free-standing Hf0.5Zr0.5O2 slab (parent phase: monoclinic P21/c, orientation: (011), cation layers: 8), interleaved Hf and Zr planes, top and bottom surfaces each with 1 NH3 adsorbed per 38 Å² cell | r2SCAN+rVV10 (remark: not checked against measurements; sensitive to the arrangement of H) | spacing between cation layers 7 and 8 (counted from the face with the higher vacuum level) 1.412 Å
a free-standing (101) film of 8 cation layers cut from polar orthorhombic (Pca21) ZrO2, polar axis c, with 1 HF taken up on each face per 37 Å² cell | r2SCAN+rVV10 (remark: not checked against measurements; it may have no barrier to the lower form; only metastable) | spacing between cation layers 7 and 8 (counted from the polarization's positive face) 1.691 Å